First-principles data

r2SCAN predicts that Sr2ZrRuO6 [I4/m] ((001) biaxial strain, ε = +4.5%) has a volume per atom of 13.9 A^3/atom.
HSE06@PBE gives Mg2SSe [R3m] a calculated electronic band gap of 3.55 eV.
PBEsol gives D03 triiron silicide (lattice parameters set to Fe3Al values) a lowest zone-center optical phonon frequency (negative if imaginary) of 231.8 cm^-1.
MACE-MPA-0 (machine-learned potential) predicts that PtCuAl [P3m1] (at 9 GPa) has a lowest zone-center optical phonon frequency (negative if imaginary) of 94.89 cm^-1.